Simulation summary

orthorhombic La3Rh2Cu2Ge2Si2 (No. 71) by r2SCAN meta-GGA → average partial charge on lanthanum by Bader partitioning 1.52 e, average partial charge on rhodium by Bader partitioning -0.94 e, average partial charge on copper by Bader partitioning -0.52 e, average partial charge on germanium by Bader partitioning -0.95 e, average partial charge on silicon by Bader partitioning 0.14 e
NbNi4Pt (F-43m) by r2SCAN meta-GGA → average partial charge on niobium by Bader partitioning 1.52 e, average partial charge on nickel by Bader partitioning -0.17 e, average partial charge on platinum by Bader partitioning -0.86 e
trigonal RbGaMo2O8 (No. 164) by r2SCAN meta-GGA → average partial charge on rubidium by Bader partitioning 0.90 e, average partial charge on gallium by Bader partitioning 2.13 e, average partial charge on molybdenum by Bader partitioning 2.74 e, average partial charge on oxygen by Bader partitioning -1.07 e
Ca2YTaO6 (P21/c) by r2SCAN meta-GGA → average partial charge on calcium by Bader partitioning 1.60 e, average partial charge on yttrium by Bader partitioning 2.22 e, average partial charge on tantalum by Bader partitioning 3.01 e, average partial charge on oxygen by Bader partitioning -1.40 e
monoclinic CaCeI6 (No. 15) by r2SCAN+rVV10 → average partial charge on calcium by Bader partitioning 1.51 e, average partial charge on cerium by Bader partitioning 1.86 e, average partial charge on iodine by Bader partitioning -0.56 e
triclinic C10H16N10OS2 (No. 2) by r2SCAN+rVV10 → average partial charge on carbon by Bader partitioning 0.70 e, average partial charge on hydrogen by Bader partitioning 0.36 e, average partial charge on oxygen by Bader partitioning -1.24 e, average partial charge on nitrogen by Bader partitioning -1.12 e, average partial charge on sulfur by Bader partitioning -0.15 e
tetragonal Pd9AuZn2 (No. 123) by r2SCAN meta-GGA → average partial charge on palladium by Bader partitioning -0.11 e, average partial charge on gold by Bader partitioning -0.16 e, average partial charge on zinc by Bader partitioning 0.58 e
orthorhombic Y4NCl6 (No. 55) by r2SCAN+rVV10 → average partial charge on yttrium by Bader partitioning 1.76 e, average partial charge on nitrogen by Bader partitioning -2.21 e, average partial charge on chlorine by Bader partitioning -0.80 e
triclinic La3RuZn (No. 2) by r2SCAN meta-GGA → average partial charge on lanthanum by Bader partitioning 0.96 e, average partial charge on ruthenium by Bader partitioning -1.64 e, average partial charge on zinc by Bader partitioning -1.24 e
orthorhombic Hf2TiNiCu2Al3 (No. 38) by r2SCAN meta-GGA → average partial charge on hafnium by Bader partitioning 1.48 e, average partial charge on titanium by Bader partitioning 1.36 e, average partial charge on nickel by Bader partitioning -3.16 e, average partial charge on copper by Bader partitioning -2.37 e, average partial charge on aluminum by Bader partitioning 1.19 e
monoclinic C14H8I2 (No. 15) by r2SCAN+rVV10 → average partial charge on carbon by Bader partitioning -0.05 e, average partial charge on hydrogen by Bader partitioning 0.05 e, average partial charge on iodine by Bader partitioning 0.12 e
orthorhombic CaPtSi2 (No. 63) by r2SCAN meta-GGA → average partial charge on calcium by Bader partitioning 1.39 e, average partial charge on platinum by Bader partitioning -1.83 e, average partial charge on silicon by Bader partitioning 0.22 e
YMn4P2 (P42/mnm) by r2SCAN meta-GGA → average partial charge on yttrium by Bader partitioning 1.67 e, average partial charge on manganese by Bader partitioning 0.34 e, average partial charge on phosphorus by Bader partitioning -1.52 e
La2AlGe3 (Imm2) by r2SCAN meta-GGA → average partial charge on lanthanum by Bader partitioning 1.42 e, average partial charge on aluminum by Bader partitioning 0.89 e, average partial charge on germanium by Bader partitioning -1.24 e
cubic ScMgPdGa (No. 216) by r2SCAN meta-GGA → average partial charge on scandium by Bader partitioning 1.51 e, average partial charge on magnesium by Bader partitioning 1.57 e, average partial charge on palladium by Bader partitioning -1.78 e, average partial charge on gallium by Bader partitioning -1.30 e
HfZrRh2 (Amm2) by r2SCAN meta-GGA → average partial charge on hafnium by Bader partitioning 1.60 e, average partial charge on zirconium by Bader partitioning 1.59 e, average partial charge on rhodium by Bader partitioning -1.60 e
tetragonal LiMgPb2 (No. 123) by r2SCAN meta-GGA → average partial charge on lithium by Bader partitioning 0.87 e, average partial charge on magnesium by Bader partitioning 1.45 e, average partial charge on lead by Bader partitioning -1.16 e
orthorhombic RbNi4(PO4)3 (No. 58) by r2SCAN+U → average partial charge on rubidium by Bader partitioning 0.89 e, average partial charge on nickel by Bader partitioning 1.41 e, average partial charge on phosphorus by Bader partitioning 3.86 e, average partial charge on oxygen by Bader partitioning -1.51 e
monoclinic Ba6La2Co4O15 (No. 9) by r2SCAN+U → average partial charge on barium by Bader partitioning 1.56 e, average partial charge on lanthanum by Bader partitioning 2.12 e, average partial charge on cobalt by Bader partitioning 1.54 e, average partial charge on oxygen by Bader partitioning -1.32 e
CuGa(SO4)2 (C2/m) by r2SCAN meta-GGA → average partial charge on copper by Bader partitioning 0.80 e, average partial charge on gallium by Bader partitioning 2.16 e, average partial charge on sulfur by Bader partitioning 4.12 e, average partial charge on oxygen by Bader partitioning -1.40 e
orthorhombic Pd6AgZn5 (No. 71) by r2SCAN meta-GGA → average partial charge on palladium by Bader partitioning -0.41 e, average partial charge on silver by Bader partitioning 0.00 e, average partial charge on zinc by Bader partitioning 0.49 e
rhombohedral RbSbF6 (No. 148) by r2SCAN meta-GGA → average partial charge on rubidium by Bader partitioning 0.94 e, average partial charge on antimony by Bader partitioning 3.40 e, average partial charge on fluorine by Bader partitioning -0.72 e
Sr2RhPdSn4 (Amm2) by r2SCAN meta-GGA → average partial charge on strontium by Bader partitioning 1.37 e, average partial charge on rhodium by Bader partitioning -1.08 e, average partial charge on palladium by Bader partitioning -1.00 e, average partial charge on tin by Bader partitioning -0.16 e
monoclinic RbThReN4 (No. 11) by r2SCAN meta-GGA → average partial charge on rubidium by Bader partitioning 0.85 e, average partial charge on thorium by Bader partitioning 2.54 e, average partial charge on rhenium by Bader partitioning 2.19 e, average partial charge on nitrogen by Bader partitioning -1.39 e